First-principles data

Crystal	Case	Theory	Remark	Result
H<sub>2</sub>(ads) → 2 H(ads) on acac-covered Rh(111) (2.5 ligands nm⁻²)	1.57 nm² cell, acac: acetylacetonate	rev-vdW-DF2	-	d(H–H) at the saddle point for the bond being cleaved 1.17 Å; imaginary frequency of the transition state (magnitude, rigid slab) 748 1/cm; net charge on the adsorbate at the saddle point (Bader partitioning) 0.01 e; ZPVE correction to the forward barrier height -0.07 eV
reaction of adsorbed H<sub>2</sub> with adsorbed Cl to give adsorbed HCl and adsorbed H on the Si-terminated (10-12) surface of TaSi<sub>2</sub>	-	rev-vdW-DF2	-	d(H–H) at the saddle point for the bond being cleaved 1.15 Å; TS H···Cl distance (bond formation) 1.46 Å; imaginary frequency of the transition state (magnitude, rigid slab) 294 1/cm; net charge on the adsorbate at the saddle point (Bader partitioning) -0.65 e; ZPVE correction to the forward barrier height 0.01 eV
the reaction H2* → 2 H* on Si-terminated tetragonal MoSi2(112) precovered with 3.2 CH per nm²	1.24 nm² cell	rev-vdW-DF2	the surface itself rearranges	d(H–H) at the saddle point for the bond being cleaved 0.93 Å; imaginary frequency of the transition state (magnitude, rigid slab) 679 1/cm; net charge on the adsorbate at the saddle point (Bader partitioning) -0.23 e; ZPVE correction to the forward barrier height -0.03 eV
reaction of adsorbed H<sub>2</sub> with adsorbed O to give adsorbed OH and adsorbed H on the Al-terminated (100) surface of RuAl	-	rev-vdW-DF2	-	d(H–H) at the saddle point for the bond being cleaved 0.90 Å; TS H···O distance (bond formation) 1.47 Å; imaginary frequency of the transition state (magnitude, rigid slab) 621 1/cm; net charge on the adsorbate at the saddle point (Bader partitioning) -1.69 e; ZPVE correction to the forward barrier height 0.06 eV
surface dissociation step H<sub>2</sub>(ad) → 2 H(ad) on molybdenum(110) with a pre-existing chlorine coverage of 8.9 atoms per nm²	1.12 nm² of surface per periodic cell	rev-vdW-DF2	-	d(H–H) at the saddle point for the bond being cleaved 0.98 Å; imaginary frequency of the transition state (magnitude, rigid slab) 420 1/cm; net charge on the adsorbate at the saddle point (Bader partitioning) -0.23 e; ZPVE correction to the forward barrier height 0.04 eV
reaction H2* → 2 H* on Al-terminated θ-CuAl2(001) precovered with 2.7 (Cp) per nm²	1.83 nm² of surface per periodic cell	rev-vdW-DF2	-	d(H–H) at the saddle point for the bond being cleaved 1.19 Å; imaginary frequency of the transition state (magnitude, rigid slab) 1149 1/cm; net charge on the adsorbate at the saddle point (Bader partitioning) -0.66 e; ZPVE correction to the forward barrier height -0.05 eV
surface dissociation step H<sub>2</sub>(ad) → 2 H(ad) on ruthenium(10-11)	-	rev-vdW-DF2	it probably has a faster way to split	d(H–H) at the saddle point for the bond being cleaved 1.07 Å; imaginary frequency of the transition state (magnitude, rigid slab) 612 1/cm; net charge on the adsorbate at the saddle point (Bader partitioning) -0.12 e; ZPVE correction to the forward barrier height -0.07 eV
the reaction H2* + F* → HF* + H* on Ir(111) precovered with 7.8 F per nm²	1.03 nm² cell	rev-vdW-DF2	-	d(H–H) at the saddle point for the bond being cleaved 1.04 Å; TS H···F distance (bond formation) 1.40 Å; imaginary frequency of the transition state (magnitude, rigid slab) 728 1/cm; net charge on the adsorbate at the saddle point (Bader partitioning) -0.29 e; ZPVE correction to the forward barrier height -0.06 eV
H<sub>2</sub>* → 2 H* on Al/Rh-terminated RhAl(110)	-	rev-vdW-DF2	it probably has a faster way to split	d(H–H) at the saddle point for the bond being cleaved 1.18 Å; imaginary frequency of the transition state (magnitude, rigid slab) 721 1/cm; net charge on the adsorbate at the saddle point (Bader partitioning) -0.09 e
reaction H2* → 2 H* on Si/Ti-terminated C54-TiSi2(131) (axes a < b < c)	-	rev-vdW-DF2	-	d(H–H) at the saddle point for the bond being cleaved 1.12 Å; imaginary frequency of the transition state (magnitude, rigid slab) 944 1/cm; net charge on the adsorbate at the saddle point (Bader partitioning) -0.51 e; ZPVE correction to the forward barrier height -0.07 eV
reaction of adsorbed H<sub>2</sub> with adsorbed Br to give adsorbed HBr and adsorbed H on the Al-terminated (110) surface of Al<sub>3</sub>Ta	-	rev-vdW-DF2	-	d(H–H) at the saddle point for the bond being cleaved 2.36 Å; TS H···Br distance (bond formation) 1.46 Å; imaginary frequency of the transition state (magnitude, rigid slab) 106 1/cm; net charge on the adsorbate at the saddle point (Bader partitioning) -0.92 e; ZPVE correction to the forward barrier height 0.00 eV